optB88-vdW//rev-vdW-DF2 gives dissociation of adsorbed Rh(CH₃NC(CH₃)NCH₂)(CO)₂ into adsorbed Rh(CO)₂ and adsorbed CH₃NC(CH₃)NCH₂ on Rh(111) (remark: the same calculation in rev-vdW-DF2 missed its lab check; a bond is so stretched that an adsorbate may be little more than its pieces; a ligand is bound by another atom than usual) an E_TS − E_IS, with the adsorbed reactant as initial state of 0.28 eV.
optB88-vdW//rev-vdW-DF2 predicts that the reaction AlH(CH3)F* → Al(CH3)F* + H* on Al-terminated RuAl(100) (remark: the same calculation in rev-vdW-DF2 missed its lab check) has an E_TS − E_IS, with the adsorbed reactant as initial state of 1.02 eV and a transition-state level on the energy profile, with the gas-phase reactant as zero of -1.35 eV.
rev-vdW-DF2 gives the reaction Ru(EtCp)(dmpd)* → Ru(CH3C(CH)CHC(CH2)CH3)(EtCp)* + H* on Ru(0001) precovered with 3.8 NH per nm² (1.59 nm² cell, dmpd: 2,4-dimethylpentadienyl) (remark: this method missed its lab check on clean surfaces' barriers) an E_TS − E_IS, with the adsorbed reactant as initial state of 0.65 eV and a ΔE_TS relative to the clean surface (gas-phase reference for both) of 0.86 eV.
rev-vdW-DF2 gives Al(N(CH3)3) adsorbed on Mo(110) (remark: this method missed its lab check) a formation energy w.r.t. Al(s) + CH₄(g) + NH₃(g) + H₂(g) of 0.66 eV.
PBEsol on HSE06 geometries predicts that a substitutional Mn atom in diamond cubic silicon (Fd3̄m) (charge -1, spin 2, about Cs symmetry, nucleus: Si with 4 Si at 2.33 to 2.36 Å, 3.89 Å from the atom with the most spin, mean of 2 alike) (remark: may be spin-contaminated) has a Voronoi spin population of the atom of 0.019 electrons.
r2SCAN predicts that an O atom (bonded to 1 In, 1 Ga and 1 Zn; 2.98 Å from the defect) at an O vacancy (charge +2; the missing O was bonded to 3 Ga; nearest metals Ga at 2.3 Å, Ga at 2.6 Å, Ga at 2.8 Å, Ga at 2.8 Å and Zn at 2.9 Å) in amorphous In-Ga-Zn oxide (In:Ga:Zn = 1:3:2) (remark: not checked against measurements; a learned potential made the glass; without the cell's charged background, about 0.2 eV higher per unit of positive charge; with the core hole its sign may differ) has an initial-state O 1s core-level binding energy shift relative to the O average in the defect-free film of 0.12 eV and an initial-state chemical shift of the O 1s XPS binding energy from the same atom's defect-free value of 0.23 eV.
ωB97M-V//ωB97X-D3(BJ) gives gaseous SnH3(OMe) (name: trihydrido(methoxo)tin) (remark: not checked against measurements) an IE_v of 9.82 eV and an adiabatic IP of 9.13 eV.
r2SCAN predicts that nickel monosilicide (NiSi) (Pnma) (MnP prototype, b < a < c setting, [001] tensile loading, other stresses relaxed to zero) has a small-strain Young's modulus of 152 GPa.
B2GP-PLYP-D3(BJ)//ωB97X-D3(BJ) gives the gas-phase DEA reaction FeF(CO)₂ + e⁻ → Fe(CO)₂⁻ + F (remark: not checked against measurements; a ground state's spin is unsure; spin-contaminated) a 0 K thermochemical limit for the reaction of 4.03 eV.
r2SCAN gives a near-interface Si dangling bond backed by three Si, SiO₂ on Si(001), model 3 (0.8 Å into the Si from interface 2, total charge 0, reaction: Si• + H2 → Si-H + H) (remark: one path at one site in one model; the same calculation in HSE06 missed its lab check) an E_IS relative to neutral DB + H₂(g) of 0.25 eV and an asymptotic reaction energy (separated reactants to separated products) of 1.28 eV.
LC-ωPBE-D3(BJ)/SMD//B3LYP-D4 gives Sn-O bond breaking (Sn-oxo resist model cluster: Sn(CH₃)(OH)₂-OSn(OH)₂CH₃, reagent: HF, solvent: water) (alternative path (not the lowest found) with the incoming ligand adding to the metal first, 3 extra explicit waters, 1 M etchant) (remark: this method missed its lab check; rough, as a constrained structure stands in for a saddle; the metal has fewer neighbors than in many solids, so may react far more easily than its film; the metal may hold too few waters; ωB97M-V's barriers on metals are below measured ones; forms with a further bridge, which can be much lower, were left out) a ΔG‡ at 25 °C (maximum rise in G from the reactants or any prior minimum) of 49.5 kJ mol⁻¹.
CCSD(T)//ωB97X-D3(BJ) predicts that the gas-phase electron-impact dissociative ionization e + HNiPr₂ → (CH₃)₂CHNHC(CH₃)₂⁺ + H + 2e (parent molecule: diisopropylamine) has a 0 K thermochemical limit for the reaction of 8.66 eV.
DD-PBE0 on HSE06 geometries predicts that a vacancy of Al in theta-Al2O3 (C2/m) (charge 0, spin 3/2, on the Al site with 4 O at a mean 1.77 Å, about C2 symmetry, nucleus: Al with 6 O at 1.86 to 2.03 Å, 4.35 Å from the atom with the most spin, mean of 2 alike) (remark: the ground state is unsure) has a ²⁷Al C_Q of -5.25 MHz and a Voronoi spin population of the atom of -0.003 electrons.
harmonic transition-state theory on RPBE//rev-vdW-DF2 predicts that the reaction AlH(CH3)2* → Al(CH3)2* + H* on Al-terminated Al3Ti(110) has a 200 °C forward rate constant, log10(k/s⁻¹) of 10.0, a 300 °C forward rate constant, log10(k/s⁻¹) of 10.6, a 400 °C forward rate constant, log10(k/s⁻¹) of 11.1, a log10 of the reverse reaction rate per site in s⁻¹ at unit coverages and 300 °C of 10.4 and a log10 of the reactive uptake coefficient per gas-surface collision at T = 300 °C of -0.8.
RPBE//rev-vdW-DF2 predicts that the splitting of surface-bound Ta(NH₃)I₂ into surface-bound TaI₂ and NH₃ on the nitrogen-terminated (101̄1) face of the epsilon phase of TaN has an E_TS − E_IS, with the adsorbed reactant as initial state of 0.95 eV.
RPBE gives Nb-Si divacancy in NbSi2 (P6222) (remark: not checked against measurements) a binding energy for Si vacancy and Nb vacancy (positive if bound) of 0.17 eV.
optB88-vdW//rev-vdW-DF2 gives CH₃CH(CH₃)NCH(ads) → CH₃CH(CH₂)NCH(ads) + H(ads) on CoAl(110) with mixed Al/Co termination (remark: not checked against measurements) a reaction energy for separately adsorbed reactants and products of -0.02 eV.
PBE0-D3(BJ) predicts that the gas-phase reaction Rh(hfac)3 + H2 → RhH(hfac)2 + Hhfac (hfac: hexafluoroacetylacetonato) (remark: not checked against measurements; oxidative addition wasn't searched) has a single-step enthalpy of the transition state relative to separated reactants at 298 K of 153.8 kJ mol⁻¹ and a ΔS‡ (298 K, 1 bar), one step, relative to separated reactants of -87 J/(mol K).
r2SCAN with HSE06 band edges gives Bi at the Si position in beta-silicon nitride (at the chemical-potential limit giving the lowest formation energy, Δμ(Bi) = 0 eV, Δμ(Si) = -1.6 eV (elemental references)) (remark: not converged with the cell's size; an unsure finite-size correction; not checked against measurements) a formation energy E_f of the defect with charge -3 for a Fermi level at the top of the valence band of 18.91 eV, a formation energy E_f of the defect with charge -4 for a Fermi level at the top of the valence band of 24.97 eV and a formation energy E_f of the defect with charge -5 for a Fermi level at the top of the valence band of 30.90 eV.
rev-vdW-DF2 gives Zr in place of one Sc atom 4.9 Å below the Al/Sc-terminated Al3Sc(111) surface a height of the zirconium atom over the uppermost atoms of the pristine surface of -4.92 Å, a distance of Zr from the ideal lattice position of 0.00 Å, a d_min(Zr–Al) of 2.90 Å, a net charge on zirconium (Bader partitioning) of 0.74 e and a maximum displacement of the host atoms of 0.01 Å.
RPBE-D3//r2SCAN+rVV10 predicts that atomic oxygen adsorbed on the Ge(100)-(2×1) surface with one OH and one H per dimer, all OH groups on the same side of the dimer row (coverage of 0.78 nm⁻²) (remark: not checked against measurements; a bond of the surface opens) has an E_ad (negative values indicate attraction to the surface) of -5.28 eV and an adsorption energy relative to ½ O₂ of -2.39 eV.
LDA predicts that TiO₂ (rutile) ((111)-oriented film, pseudomorphic on WO₂, C2/c symmetry, axes of the ideal rutile cell with a ≤ b) (remark: the same calculation in r2SCAN+rVV10 missed its lab check; r2SCAN+rVV10 missed a lab check of how strain shifts anatase's soft mode; undoped rutile TiO2 comes out much too soft) has a frequency of the soft mode polarized along a of 134 cm^-1, a b-axis soft-mode frequency of 134 cm^-1, a soft-mode wavenumber along c of 96 cm^-1, a soft-mode fraction of the ionic dielectric constant along a of 0.15, a fractional soft-mode contribution to ε_ion along b of 0.15 and a Δε_soft/ε_ion along c of 0.22.
RPBE on rescaled r2SCAN geometries predicts that a suspended (111)-oriented film, 1.78 nm in thickness, of iridium (Ir) (Fm3̄m) (8 atomic planes, ordered array of 7.8 H adatoms per nm² on the upper surface) (remark: not checked against measurements) has an adsorption energy per H atom relative to ½ H₂ (negative = bound, no ZPE) of -0.35 eV.
HSE06 predicts that substitutional CH₃ on the N site in a freestanding h-BN monolayer (remark: the same atoms are lower as another defect; such values missed their lab check) has a (+2/0) transition level above the valence band of -0.75 eV, an ε(+2/0) − E_vac of -7.32 eV, a (0/-2) transition level above the valence band of 5.86 eV and an ε(0/-2) − E_vac of -0.71 eV.
DD-PBE0 predicts that interstitial molecular O₂ in low-density amorphous InGaZnO₄ (ρ = 4.75 g/cm³) (site beside a cavity, triplet O₂ when q = 0, metal-bonded through only one O, O–Zn bond length 2.49 Å) (remark: a learned potential made the glass; not checked against measurements, and a related check on crystals missed; one site in one model) has an effective correlation energy U of 0.87 eV.
scalar-relativistic r2SCAN predicts that an isolated pair of neutral Zn and Sb atoms (lowest electronic state found, classical scattering by the repulsive part of the potential, by centre-of-mass energy) (remark: not checked against measurements) has a MTCS at 100 eV of 4.43 Å², a MTCS at 300 eV of 2.86 Å², a MTCS at 1000 eV of 1.58 Å² and a MTCS at 3000 eV of 0.832 Å².
PBEsol predicts that Ti-Si divacancy in TiSi (Pnma) (remark: not checked against measurements) has a binding energy for Si vacancy and Ti vacancy (positive if bound) of 0.78 eV.
B3LYP-D4/C-PCM gives the third transition state in the aqueous cleavage of the B-O bond of B(OH)2-OSi(OH)3 (a cluster model of borosilicate glass) by H3PO4 with H3O⁺ (3 further explicit waters, etchant at 1 mol/L, its parts already together, associative path; at this point: B-O breaks) a distance between the central B and the leaving O of 1.864 Å and an abs(ν_imag) of 146 cm^-1.
LAK on r2SCAN geometries gives an O atom (bonded to 3 In and 1 Zn; 3.35 Å from the defect) at an O vacancy holding two H (charge 0; as two H on metals; the missing O was bonded to 3 In and 1 Zn; nearest metals In at 2.1 Å, In at 2.2 Å, Zn at 2.3 Å, In at 3.1 Å and In at 3.2 Å) in amorphous multicomponent oxide with In, Ga and Zn cations in a mole ratio of 10:1:1 (remark: such values missed their lab check; a learned potential made the glass) an oxygen-17 quadrupolar coupling C_Q of 1.81 MHz.
optB88-vdW//r2SCAN+rVV10 gives the reaction [C4H10O3P]H* + HfCl4 → [C4H10O3P]HfCl3* + HCl at a full inhibitor layer of butylphosphonic acid (bound by BuPO3H2 + OH* → PC4H10O3* + H2O; 3.3 per nm²) on amorphous HfO₂ surface bearing 6.7 OH groups per nm² (A = 1.19 nm² per cell) (remark: not checked against measurements; an unconfirmed saddle; one patch of a glass that a learned potential made) a transition-state energy relative to the separated reactants of -0.77 eV and a reaction barrier from the adsorbed state of 0.49 eV.
RPBE at r2SCAN's lattice predicts that a N–N defect pair (Nᵢ–Nᵢ) in hexagonal gallium(III) nitride (charge +2, Cs symmetry, local vibrational mode: the 3rd highest of 8 found about its light atoms, mainly a stretch of N-N) (remark: the defect has a further local mode, which wasn't calculated) has a vibrational frequency in the harmonic approximation of 1128 cm^-1.
HSE06 at r2SCAN's lattice gives a vacancy–H defect pair (V_Si–Hᵢ) in 4H-silicon carbide (4H polytype, charge -2, C1 but nearly Cs symmetry, local vibrational mode: the highest of 3, mainly a stretch of C-H) a vibrational frequency in the harmonic approximation of 2971 cm^-1.